Crystal  Space group  Case  measured  Functional  Remark  top zone-centre optical mode [cm⁻¹]
CdRhNiPb intermetallic  F-43m, no. 216  -  -  HSE06  without LO-TO splitting  162
inverse Heusler Mn2RuSn  F-43m, no. 216  -0.5% equibiaxial strain in (111)  -  PBEsol  doubtful; without LO-TO splitting  249
sodium lanthanum indium iodide NaLaIn2I6  R3, no. 146  -  -  r2SCAN  without LO-TO splitting  131
γ-GaSe  -  shear strain of +1.5% between the [11-20] and [1-100] directions  unstrained GaSe (γ, R3m): highest zone-centre phonon = 307.4 cm⁻¹ (single crystal, 298 K, A1 mode, Raman scattering)  PET-OMAD-S+D3(BJ) (machine-learned potential)  without LO-TO splitting  307
SrLaAsS  R3m, no. 160  shear strain of +1.8% between the [11-20] and [0001] directions  -  PBEsol  without LO-TO splitting  207
ordered K2S0.5Te0.5  R-3m, no. 166  -  -  r2SCAN  without LO-TO splitting  180
BaPt2Zn2 intermetallic  I4/mmm, no. 139  external pressure of 3 GPa  -  CHGNet 0.3.0 (machine-learned potential)  without LO-TO splitting  141
ordered TaGe0.5Si1.5  Cm, no. 8  -  -  MACE-MPA-0 (machine-learned potential)  without LO-TO splitting  314
tin germanide SnGe5  P3m1, no. 156  -  -  PBEsol  without LO-TO splitting  272
BaLi3 intermetallic  Pmmm, no. 47  -  -  PBEsol  without LO-TO splitting  296
MgAgAl4 intermetallic  C2/m, no. 12  (001) in-plane biaxial strain of +2.4%, no out-of-plane cell relaxation  -  HSE06  without LO-TO splitting  296
indium gallium arsenide InGa2As3  P63mc, no. 186  -  -  PBEsol  without LO-TO splitting  265
Hf3C2N  I4/mmm, no. 139  -  -  SevenNet-l3i5 (machine-learned potential)  without LO-TO splitting  620
CdZn5S5Se  P3m1, no. 156  -  -  Stillinger-Weber (force field)  without LO-TO splitting  461
Mo3S5Te  P31m, no. 157  using the Hf3S5Te cell parameters  -  r²SCAN+rVV10  doubtful: a control may not isolate what it is meant to, or may not be quite as described; without LO-TO splitting  400
Ca2PdCu intermetallic  Fm-3m, no. 225  -  -  PET-OMat-S (machine-learned potential)  without LO-TO splitting  209
BaHBrCl  Pm, no. 6  external pressure of 2 GPa  -  HSE06  without LO-TO splitting  4388
Zn4SSeTe2  Cm, no. 8  -1.5% uniaxial strain parallel to [010]  -  PET-OMat-S (machine-learned potential)  without LO-TO splitting  279
calcium nickel gold silicide CaNiAuSi2  I-4m2, no. 119  -  -  HSE06  without LO-TO splitting  395
CuPt-type In0.5Al0.5P  -  (0001) in-plane biaxial strain of -3%, no out-of-plane cell relaxation  -  GFN1-xTB (tight binding)  without LO-TO splitting  412
potassium aluminum indium oxide K2AlInO4  P2/m, no. 10  -  -  r2SCAN  without LO-TO splitting  568
lithium titanium fluoride Li2TiF6  P-31m, no. 162  -  -  SevenNet-0 (machine-learned potential)  without LO-TO splitting  562
tantalum cobalt boride TaCo2B2  I4/mmm, no. 139  -1.5% equibiaxial strain in (110)  -  SevenNet-l3i5 (machine-learned potential)  without LO-TO splitting  832
WTiS2Se2  P3m1  -  -  rVV10  without LO-TO splitting  379